S vacancy filled by CH$_2$ in a freestanding 2H-WS$_2$ monolayer / rev-vdW-DF2 (remark: a lower bound, as the guest's own compounds aren't counted; not checked against measurements) / neutral formation energy, W-rich, with C from graphite and H from H$_2$ gas 0.86 eV / neutral formation energy, S-rich, with C from graphite and H from H$_2$ gas 2.10 eV
Se-site In in free-standing 2H-WSe$_2$ single layer / r²SCAN+rVV10 (remark: a lower bound, as the guest's own compounds aren't counted; not checked against measurements) / zero-charge defect formation energy, tungsten-rich growth conditions, solid In as reference phase 2.43 eV / zero-charge defect formation energy, selenium-rich growth conditions, solid In as reference phase 3.24 eV
substitutional F on the Se site in freestanding InSe monolayer / r²SCAN+rVV10 (remark: not checked against measurements) / formation enthalpy of the neutral defect with respect to F$_2$(g) and Se(s) -1.18 eV
substitutional Zn on the Sn site in freestanding SnO monolayer / HSE06 hybrid DFT (remark: a lower bound, as the guest's own compounds aren't counted; not checked against measurements) / formation energy of the neutral defect (Sn-rich, Zn from hcp Zn) 0.05 eV / formation energy of the neutral defect (O-rich, Zn from hcp Zn) -2.30 eV
vacancy–impurity complex Si_B–V_N in 2D h-BN (free-standing monolayer) / rev-vdW-DF2 (remark: not checked against measurements) / formation energy when neutral (from diamond-structure Si, α-B and N2 gas) 7.17 eV
Mo-site Cr in free-standing 2H-MoS$_2$ single layer / HSE06 hybrid DFT (remark: a hybrid suits the metal reservoir poorly; a lower bound, as the guest's own compounds aren't counted; not checked against measurements) / defect formation energy in the neutral charge state, Mo-rich limit, bulk bcc Cr as the Cr reservoir 1.83 eV / defect formation energy in the neutral charge state, S-rich limit, bulk bcc Cr as the Cr reservoir -1.09 eV
Fe_Hf point defect in suspended monolayer 1T-HfS$_2$ / r²SCAN+rVV10 (remark: a lower bound, as the guest's own compounds aren't counted; not checked against measurements) / defect formation energy in the neutral charge state, Hf-rich limit, bulk bcc Fe as the Fe reservoir 5.29 eV / defect formation energy in the neutral charge state, S-rich limit, bulk bcc Fe as the Fe reservoir 0.08 eV
Se-site Ni in free-standing 2H-MoSe$_2$ single layer / r²SCAN+rVV10 (remark: not checked against measurements) / formation energy when neutral (from fcc Ni and solid Se) 3.46 eV
Mn on Zr's site in free-standing monolayer 1T-ZrS2 / HSE06 hybrid DFT (remark: a hybrid suits the metal reservoir poorly; a lower bound, as the guest's own compounds aren't counted; not checked against measurements) / formation energy of the neutral defect (Zr-rich, Mn from α-Mn) 3.89 eV / formation energy of the neutral defect (S-rich, Mn from α-Mn) -1.41 eV
substitutional In on the Ga site in freestanding GaSe monolayer / r²SCAN+rVV10 (remark: a lower bound, as the guest's own compounds aren't counted; not checked against measurements) / zero-charge defect formation energy, gallium-rich growth conditions, solid In as reference phase 0.18 eV / zero-charge defect formation energy, selenium-rich growth conditions, solid In as reference phase -1.08 eV
substitutional In on the Ge site in a freestanding puckered GeSe monolayer / rev-vdW-DF2 (remark: not checked against measurements) / formation energy when neutral (from solid In and diamond-structure Ge) 0.04 eV
Mg on Mo's site in free-standing monolayer 2H-MoTe2 / rev-vdW-DF2 (remark: a lower bound, as the guest's own compounds aren't counted; not checked against measurements) / formation energy of the neutral defect (Mo-rich, Mg from hcp Mg) 2.21 eV / formation energy of the neutral defect (Te-rich, Mg from hcp Mg) 1.67 eV
adsorbed O atom on suspended monolayer SnSe with the puckered, black-phosphorus-like structure / r²SCAN+rVV10 (remark: the same atoms are lower as another defect; depends on the cell's size; not checked against measurements) / defect formation energy in the neutral charge state, with the chemical potential set by O$_2$ gas -0.88 eV
substitutional OH on the Se site in freestanding single-layer 1T-HfSe$_2$ / rev-vdW-DF2 (remark: depends on the cell's size; a lower bound, as the guest's own compounds aren't counted; not checked against measurements) / E$_{form}$ (neutral), Hf-rich, O from O$_2$(g) and H from H$_2$(g) -4.02 eV / E$_{form}$ (neutral), Se-rich, O from O$_2$(g) and H from H$_2$(g) -2.10 eV
Cr_Pt point defect in suspended monolayer 1T-PtSe$_2$ / rev-vdW-DF2 (remark: a lower bound, as the guest's own compounds aren't counted; not checked against measurements) / defect formation energy in the neutral charge state, Pt-rich limit, bulk bcc Cr as the Cr reservoir 0.33 eV / defect formation energy in the neutral charge state, Se-rich limit, bulk bcc Cr as the Cr reservoir -0.55 eV
single-atom Al adsorbate on free-standing penta-PdSe$_2$ monolayer / HSE06 hybrid DFT (remark: depends on the cell's size; a hybrid suits the metal reservoir poorly; not checked against measurements) / ΔH$_f$(q = 0) vs fcc Al 0.09 eV
Sn on S's site in free-standing monolayer PdS2 (pentagonal) / r²SCAN+rVV10 (remark: depends on the cell's size; not checked against measurements) / formation energy when neutral (from α-Sn and α-S) 1.20 eV
an adatom of Bi on free-standing monolayer 1T-ZrSe2 / rev-vdW-DF2 (remark: a carrier spreads over the cell; its spin or shape changed in this method; not checked against measurements) / neutral defect formation energy relative to bulk Bi 1.45 eV
freestanding monolayer β-antimonene with one adsorbed Sb atom / r²SCAN+rVV10 (remark: depends on the cell's size; not checked against measurements) / neutral defect formation energy relative to bulk Sb 1.38 eV / formation energy when neutral (with Sb from the monolayer itself) 1.19 eV
In on Ge's site in free-standing monolayer GeS (puckered) / r²SCAN+rVV10 (remark: not checked against measurements) / formation energy when neutral (from solid In and diamond-structure Ge) 0.07 eV
substitutional Se on the S site in freestanding GaS monolayer / r²SCAN+rVV10 (remark: not checked against measurements) / neutral-defect formation energy with μ_Se from solid Se and μ_S from α-S 0.24 eV
Re on W's site in free-standing monolayer WSSe (Janus 2H) / r²SCAN+rVV10 (remark: not checked against measurements) / formation energy for charge state q = 0, with μ_Re from hexagonal close-packed Re and μ_W from body-centered cubic W 1.70 eV